Formula  Space group  System  Method  Remark  Formation energy E_f [eV]
BaAuAl6  No. 123  neutral Al vacancy defect (Vac_Al) (9-fold site), 32-atom simulation cell, with respect to the elemental phases  PET-OMAD-S (machine-learned potential)  -  1.36
Mg4Y5Ag  No. 123  neutral Mg vacancy defect (Vac_Mg) (8-fold site), 40-atom simulation cell, with respect to the elemental phases  LDA  doubtful: it includes the strain energy of another functional's geometry  1.81
Hf4C3Ge  No. 194  neutral Hf vacancy defect (Vac_Hf) (3-fold site), 48-atom simulation cell, with respect to the elemental phases  r2SCAN-L  doubtful: it includes the strain energy of another functional's geometry  4.94
RuAgSn4  No. 69  neutral Ag-on-Ru antisite (Ag_Ru), 24-atom simulation cell, with respect to the elemental phases  vdW-DF2  doubtful: it includes the strain energy of another functional's geometry  1.41
Ga6N5Sb  No. 6  neutral Ga vacancy defect (Vac_Ga) (site 3 of 6), 24-atom simulation cell, with respect to the elemental phases  SOGGA  doubtful: it includes the strain energy of another functional's geometry  -0.32
Pb4SnS4Se  No. 12  neutral O interstitial defect (O_i), 30-atom simulation cell, with respect to the elemental phases  LDA  doubtful: it includes the strain energy of another functional's geometry  -1.07
TiAgAl2  No. 99  neutral Al vacancy defect (Vac_Al) (next to 8 Al and 4 Ti), 32-atom simulation cell, with respect to the elemental phases  SevenNet-0 (machine-learned potential)  -  1.27
SrCaAg2  No. 51  neutral Ca vacancy defect (Vac_Ca), 32-atom simulation cell, with respect to the elemental phases  LDA  doubtful: it includes the strain energy of another functional's geometry  2.59
CaInGe  No. 194  neutral In vacancy defect (Vac_In), 36-atom simulation cell, with respect to the elemental phases  PET-OMat-S (machine-learned potential)  -  0.60
Ca3Ru4Ge4  No. 217  neutral Ge-on-Ca antisite (Ge_Ca), 44-atom simulation cell, with respect to the elemental phases  r2SCAN  -  2.70
RbMnP  P4/nmm  neutral Mn vacancy, 24-atom cell, from the pure elements  LDA  doubtful: it includes the strain energy of another functional's geometry  1.35
MgLa2Ge2  No. 127  neutral Ge-on-Mg antisite (Ge_Mg), 30-atom simulation cell, with respect to the elemental phases  PBEsol  -  0.15
MgH4O2Br2  No. 12  neutral Ar interstitial defect (Ar_i), 27-atom simulation cell, with respect to the elemental phases  MACE-MPA-0 (machine-learned potential)  -  0.92
MgLaRu  No. 157  neutral La vacancy defect (Vac_La), 27-atom simulation cell, with respect to the elemental phases  r2SCAN+D3(BJ)-ATM  -  3.75
ScCoCuIn  F-43m  neutral In-on-Cu antisite, 32-atom cell, from the pure elements  MACE-MPA-0 (machine-learned potential)  -  0.73
Mg3Zn4O7  No. 44  neutral Zn vacancy defect (Vac_Zn) (site 1 of 2), 28-atom simulation cell, with respect to the elemental phases  HSE06  doubtful: it includes the strain energy of another functional's geometry  6.98
ZrNi8Zn3  No. 156  neutral Ni vacancy defect (Vac_Ni) (site 1 of 4), 36-atom simulation cell, with respect to the elemental phases  PBEsol  -  1.45
NbZn2Ga  P4/mmm  neutral Ga-on-Nb antisite, 32-atom cell, from the pure elements  r2SCAN+SOC  -  2.81
Sn3Si4Ge7  No. 44  neutral Si-on-Sn antisite (Si_Sn) (site 1 of 3), 28-atom simulation cell, with respect to the elemental phases  HSE06  doubtful: it includes the strain energy of another functional's geometry  -0.13
SrFe2P4  No. 139  neutral Sr vacancy defect (Vac_Sr), 28-atom simulation cell, with respect to the elemental phases  r2SCAN  -  3.60
TaW4MoN6  P3m1  neutral W vacancy (site 1 of 4), 48-atom cell, from the pure elements  MACE-MPA-0 (machine-learned potential)  -  0.54
HgZnSe2  Pmn21  neutral Se vacancy (next to 1 Hg and 3 Zn), 32-atom cell, from the pure elements  PBEsol  -  2.08
Sc4Pt2AgCu  No. 166  neutral Cu-on-Ag antisite (Cu_Ag), 32-atom simulation cell, with respect to the elemental phases  MACE-MPA-0 (machine-learned potential)  -  -0.06
MgZr3N  Cmcm  neutral Zr vacancy (15-fold site), 30-atom cell, from the pure elements  OFR2  doubtful: it includes the strain energy of another functional's geometry  3.52
Mn2CoPd2Ni3  No. 25  neutral Mn vacancy defect (Vac_Mn) (next to 2 Co, 4 Ni and 6 Pd), 32-atom simulation cell, with respect to the elemental phases  r2SCAN  -  2.38
TaMo3Se6Te2  No. 8  neutral Te-on-Mo antisite (Te_Mo) (site 1 of 3), 24-atom simulation cell, with respect to the elemental phases  r2SCAN  doubtful: it includes the strain energy of another functional's geometry  4.33
Ta4CuGa  I422  neutral Cu vacancy, 24-atom cell, from the pure elements  r2SCAN  -  2.42
ZnAl2Se3Te  No. 1  neutral Te vacancy defect (Vac_Te), 35-atom simulation cell, with respect to the elemental phases  r2SCAN  -  2.93
W6PCl17  Imm2  neutral Cl interstitial, 24-atom cell, from the pure elements  rVV10  -  1.32
Cu3AsS4  P-43m  neutral Cu vacancy, 32-atom cell, from the pure elements  BEEF-vdW  doubtful: it includes the strain energy of another functional's geometry  0.36
HfRh4Zn2Ga  No. 123  neutral Hf vacancy defect (Vac_Hf), 32-atom simulation cell, with respect to the elemental phases  PBEsol  -  4.98
CaAlF6  Fm-3m  neutral Al vacancy, 32-atom cell, from the pure elements  r2SCAN  -  21.06